Calculated properties

Compound, Space group, Theory, Calculated E_g^dir [eV]
aluminate sodalite Ca4Al6WO16, "I-43m, cubic", r2SCAN0, 6.55